First-principles data

Within DFT (PBEsol), LaScTaNbO8 (I-4) (remark: doubtful: the cell and its end members may not have kept one structure) is found to have a ΔH_mix relative to LaScTa2O8 (I-4) and LaScNb2O8 (I-4) of -1.092 meV per atom.